LDA gives Ti₃Nb₃Ge₄ (No. 38) (ε_biax = +2% in the (001) plane) a D(E) averaged from about 0.2 eV below to about 0.2 eV above E_F of 0.424 states/eV per atom.